{"formula": "Ge2SiC", "sg": "P-4m2, tetragonal", "xc": "GFN1-xTB (tight binding)", "density of states within about 0.4 eV of the Fermi energy [states/eV per atom]": 0.145}
{"formula": "Hf2Zr4TiNbO16", "sg": "Imm2", "xc": "PBEsol", "enthalpy of formation [eV atom⁻¹]": -3.35}
{"formula": "Fe-Pt-Ni compound Fe5PtNi4", "sg": "Pmmm, orthorhombic", "case": "(110) facet, 8.4 Å slab", "xc": "MACE-MPA-0 (machine-learned potential)", "surface energy σ [J/m^2]": 2.02}
{"formula": "ordered Sn0.25Ge0.375Si0.375", "sg": "P1, triclinic", "case": "point defect V(Si)^× (site 3 of 3), vs. pure elements, 32 atoms/cell", "xc": "PBE", "energy of formation [eV]": 1.77}
{"formula": "Al5In3P6As2", "sg": "C2, monoclinic", "xc": "GFN1-xTB (tight binding)", "cell volume per atom [Å³/atom]": 23.1}
{"formula": "La4Mn2FeCoSn4", "sg": "I-42m", "xc": "PBE", "cell volume per atom [Å³/atom]": 25.3}
{"formula": "gamma′-Ni3Al", "sg": "Pm-3m", "xc": "SevenNet-l3i5 (machine-learned potential)", "enthalpy of formation [eV atom⁻¹]": -0.46, "experiment": "formation enthalpy -37.6 kcal/mol (Cu3Au type)"}
{"formula": "ZnSiSb2", "sg": "R3m", "xc": "PBEsol", "density of states within about 0.2 eV of the Fermi energy [states/eV per atom]": 0.207, "average Fermi velocity [10⁵ m/s]": 4.944}
{"formula": "Sn2GeSi", "sg": "P3m1", "case": "P substituting for Si (next to 4 Sn), 1 in 8", "xc": "r²SCAN", "density of states within about 0.4 eV of the Fermi energy [states/eV per atom]": 0.186}
{"formula": "HfSn3O8", "sg": "P2/m", "case": "neutral O vacancy (site 2 of 4), 24-atom cell, from the pure elements", "xc": "MACE-MPA-0 (machine-learned potential)", "energy of formation [eV]": 4.21}
{"formula": "IrNiGeSi", "sg": "Pmc21, orthorhombic", "case": "(010) facet, 5.9 Å slab", "xc": "r²SCAN", "remark": "doubtful", "electron work function [eV]": 4.87}
{"formula": "2H-SiC", "sg": "P63mc, hexagonal", "case": "(10-10) facet, 10.7-Å-thick slab passivated with hydrogen", "xc": "r²SCAN", "electron affinity (EA) [eV]": 1.99}
{"formula": "BAs", "case": "neutral As-on-B antisite in a sheet, 32-atom cell, B-rich", "xc": "r²SCAN", "energy of formation [eV]": -0.32}
{"formula": "Ag-Zn compound Ag3Zn", "sg": "Pm-3m, cubic", "case": "(111) facet, 6.9 Å slab", "xc": "vdW-DF", "electron work function [eV]": 4.13}
{"formula": "PbCdSeTe", "sg": "R3m, rhombohedral", "case": "(11-20) facet, 8.7 Å slab", "xc": "HSE06@PBE", "calculated band gap [eV]": 2.25}
{"formula": "Fe-Co-Ni compound Fe2CoNi", "sg": "P4/mmm, tetragonal", "case": "(110) facet, 8.1 Å slab", "xc": "r²SCAN", "remark": "doubtful: the cells may differ in a second way, such as a distortion that only some of them made, so their differences needn't come from the stated change", "density of states within about 0.2 eV of the Fermi energy [states/eV per atom]": 0.504, "spin polarization P close to the Fermi level [%]": -51.53}